We ran PBEsol on the (11-20) surface of HfWN [P3m1] (6.2 Å film) and found that its density of states within about 0.2 eV of the Fermi level is 0.586 states/eV per atom.
When Li3LaBi2 [C2/m] is calculated with HSE06, the calculated band gap is 0.27 eV.